DFT results

When rutile-phase TiO2 with 1 substitutional Sn on the Ti sublattice per 8-formula-unit supercell (stress-free) is calculated with DFT-PBEsol (remark: not checked against measurements), the total energy referenced to 0.875 rutile-phase TiO2 plus 0.125 rutile-phase SnO2 is 40.0 meV per formula unit.
When the reaction cyclo[C(CH)CH(O)CHCCCH]* → CHCCHCCCHCHO* on Ru(10-11) is calculated with harmonic transition-state theory on r2SCAN+rVV10//rev-vdW-DF2 (remark: the same calculation in rev-vdW-DF2 missed its lab check on barriers), the log10 of the rate constant of the forward reaction in s⁻¹ at 200 °C is 3.8, the log10 of the rate constant of the forward reaction in s⁻¹ at 300 °C is 5.5, the log10 of the rate constant of the forward reaction in s⁻¹ at 400 °C is 6.8 and the log10 of the reverse rate coefficient in s⁻¹ at 300 °C is -2.7.
When charge-compensated Ca-doped tetragonal HfO2 (P42/nmc) with Ca on 6.25% of cation sites and vacancies on 3.12% of O sites (clamped to the polar phase's (001) plane at -2% biaxial strain, in its own lowest orientation, one quasi-random Hf30Ca2O62 cell) is calculated with r2SCAN+rVV10 (remark: the tetragonal cell is distorted, and is tetragonal only on average), the mass density is 10.257 g cm⁻³ and the effective frequency of the polar phonons is 287 1/cm.
We ran DD-PBE0 on F_i in low-density a-InGaZnO4 (ρ = 4.75 g/cm³) (at a site where it rests at charge -1 as a fluoride ion, with F bonded to In at 2.09 Å, In at 2.26 Å, Fermi level at the conduction band minimum, against ½F2) (remark: a learned potential made the glass; not checked against measurements; one site in one model) and found that its defect formation energy E^f[X^q] for q = -1 is -4.31 eV.
When the reaction Ti(C6H6)2(g) + 3 AlH3(N(CH3)3)(g) → Al3Ti(s) + C6H6(g) + 3 N(CH3)3(g) + 9/4 C2H4(g) + 3/2 CH4(g) is calculated with ωB97M(2) with measured sublimation enthalpies and rev-vdW-DF2's formation energy of the solid (remark: the same calculation in ωB97M-V missed its lab check), the change in enthalpy on reaction, ΔH, at 298 K is -1.96 eV.
We ran r2SCAN+rVV10 on an N atom (bonded to C and N, and to Mo of the surface) of intact adsorbed 1,2,4-triazole on Mo(110)-(2×1) with 0.5 ML of O in threefold hollow sites (coverage 0.89 per nm²) and found that its internuclear distance of the nitrogen-carbon bond is 1.34 angstrom, its internuclear distance of the nitrogen-nitrogen bond is 1.36 angstrom, its adsorbate–surface N–Mo bond length is 2.27 angstrom and its vertical offset Δz from the highest non-H atom of the pre-adsorption surface is 1.1 angstrom.
When the reaction Cl* + H* → HCl(g) (recombinative desorption) at the two atoms of one dimer (Ge-Cl and Ge-H) on otherwise clean Si(001)-2×1, with its top two layers of Ge (2.36 nm² cell) is calculated with r2SCAN+rVV10, the d(Cl–H) at the TS (bond formed) is 1.47 angstrom, the TS bond length of the Ge–H bond that is cleaved is 1.98 angstrom, the TS bond length of the Ge–Cl bond that is cleaved is 2.57 angstrom and the lower bound on ν_imag at the transition state is 266 1/cm.
When Gd–Sc co-doped polar o-phase HfO2 (Pca2_1) with Gd on 6.25% and Sc on 6.25% of cation sites, compensated by vacancies on 3.12% of O sites (stress-free, one quasi-random Hf28Gd2Sc2O62 cell) is calculated with HSE06 on r2SCAN+rVV10 geometries (remark: not checked against measurements; 4f levels left out), the computed energy band gap (counting any defect levels) is 5.14 eV.